Computed values

Cd3HgSTe3 (P3m1) by DFT (PBEsol) (remark: without LO-TO splitting) → highest-frequency Γ mode without LO–TO splitting 264 cm⁻¹
La2Ru2Zn (Immm) by DFT-LDA → density of electronic states g(E) within roughly 0.2 eV on either side of the Fermi level 0.625 states/eV per atom
MgCu4P2 (P4_2/mnm), ε_biax = -2.4% in the (001) plane, all other strains zero by SevenNet-0 (machine-learned potential) (remark: without LO-TO splitting) → highest-frequency Γ mode without LO–TO splitting 383 cm⁻¹
Nb2MoRu4Ag (P4/mmm) by DFT (PBEsol) → compression modulus 249 GPa
TiAgCu (I4mm) by WC → ΔH_f -0.01 eV per atom
V3Mo3Al2C4 (P-3m1), lattice parameters set to Ta3Mo3Al2C4 values by HISS → calculated bandgap 0.00 eV
Ag3Co (I4/mmm) by PET-OMat-S (machine-learned potential) (remark: not the ground state; without LO-TO splitting) → highest-frequency Γ mode without LO–TO splitting 185 cm⁻¹
ZrVS4 (Cm) by r2SCAN+D3(BJ) (remark: without LO-TO splitting) → highest-frequency Γ mode without LO–TO splitting 390 cm⁻¹
ordered ZrS1.5Se0.5 (C2/m) by r2SCAN+D3(BJ)-ATM → ΔH_f -1.80 eV per atom
silver zinc tin sulfide (I-42m) by DFT (PBEsol) (remark: doubtful: the gap is so narrow that the bands may be crossed or inverted) → calculated bandgap 0.12 eV
GaAl2P2As (I-4m2), +4.5% uniaxial strain along [110] by LDA (VWN) → calculated bandgap 1.25 eV
TiZrSi2 (C2/m) by PET-MAD-S 1.6 (machine-learned potential) → lowest Γ-point phonon frequency excluding acoustic modes (imaginary reported as negative) -117.8 cm⁻¹
MoZn7 (Fm-3m) by DFT-LDA → cell volume per atom 13.2 Å^3/atom
Y2ScInN4 (P4/mmm), ε_biax = -1.5% in the (001) plane, all other strains zero by DFT (PBEsol) → lowest Γ-point phonon frequency excluding acoustic modes (imaginary reported as negative) -196.1 cm⁻¹
MgBeGe2As4 (I-4) by SOGGA11 → ΔH_f -0.19 eV per atom
RuRhGa2 (P4/mmm) by hybrid DFT (HSE06) → Debye characteristic temperature from elastic data 450.5 K
Rb3NaAuICl2 (Pm) by hybrid DFT (HSE06) → ΔH_f -1.42 eV per atom
InAl3N4 (R3m) by DFT (PBEsol) → calculated bandgap 1.27 eV
germanium carbide (R-3m) by hybrid DFT (HSE06) → calculated lowest direct bandgap 2.694 eV
cubic Mn2FeGa by revTPSS → calculated bandgap 0.00 eV
NaLi2PBr6 (R-3) by DFT (r2SCAN) (remark: doubtful) → orientationally averaged effective hole mass (harmonic average) 2.947 m_0
TeSe2 (C2), -2% uniaxial strain along [010] by HSE06+D3 → calculated lowest direct bandgap 1.760 eV, energy difference ΔE with respect to the unstrained lattice 0.539 meV/atom, longitudinal stress in uniaxial tension (+) or compression (−) -0.263 GPa
Cd2HgMgS4 (R3m) by DFT (r2SCAN) → calculated lowest direct bandgap 1.149 eV
BaPdInSn2 (I4mm) by hybrid DFT (HSE06) → lowest Γ-point phonon frequency excluding acoustic modes (imaginary reported as negative) 47.62 cm⁻¹